Simulation summary

With r2SCAN meta-GGA, we obtain for Ag3BiO4 (P-43n) an interband contribution to ε2 at 3 eV of 6.7 and an interband contribution to ε2 at 5 eV of 4.8.